| compound | symmetry | theory | volume [Å^3/atom] |
|---|---|---|---|
| Mg₂InTaO₆ | R3 | r2SCAN meta-GGA | 11.2 |
| YHfRe3Os | P63mc | r2SCAN meta-GGA | 17.6 |
| CoFeN₂ | P4̄m2 | r2SCAN meta-GGA | 10.2 |
| Cs₂KHgInTeS₃ | P2₁/c | r2SCAN meta-GGA | 36.3 |